Calculated properties

According to MS0, Sc3As2S (space group P-3m1) (under biaxial strain of +3.6% in the (0001) plane) has an atomic volume of 21 Å³ per atom.